Simulation summary

At the BEEF-vdW level, LiAlSe2 (R-3m) shows a lowest optical phonon at the zone centre (negative if imaginary) of 100.1 cm⁻¹.

At the PBEsol level, orthorhombic MnAlSn (Pnma, No. 62) ((001) in-plane biaxial strain of +1.6%, no out-of-plane cell relaxation) shows a lowest optical phonon at the zone centre (negative if imaginary) of 89.15 cm⁻¹.

At the PET-MAD-S 1.6 (machine-learned potential) level, HfZrZnIn (I4/mmm) (at 10 GPa) shows a lowest optical phonon at the zone centre (negative if imaginary) of 99.89 cm⁻¹.

According to r²SCAN, trigonal RaMgPH (P3m1, No. 156) has a lowest optical phonon at the zone centre (negative if imaginary) of 120.2 cm⁻¹, a mean electronic relative permittivity of 6.678, a long-wavelength refractive index (mean over directions) of 2.584 and a birefringence (extraordinary less ordinary index) of -0.071.

According to rev-vdW-DF2, orthorhombic Pb3SeTe2 (Immm, No. 71) has a lowest optical phonon at the zone centre (negative if imaginary) of -37.62 cm⁻¹.

According to PBEsol, tetragonal Co4Si (I4/m, No. 87) has a lowest optical phonon at the zone centre (negative if imaginary) of 191.8 cm⁻¹.

According to r²SCAN, Ba4SeS2Te (Pmmm) (+1% uniaxial strain along [001]) has a lowest optical phonon at the zone centre (negative if imaginary) of 39.97 cm⁻¹, a mean electronic relative permittivity of 4.727 and a long-wavelength refractive index (mean over directions) of 2.174.

At the PBEsol level, trigonal MgHg2ZnTe4 (P3m1, No. 156) (at the lattice parameters of CdHg2ZnTe4) shows a lowest optical phonon at the zone centre (negative if imaginary) of 18.99 cm⁻¹.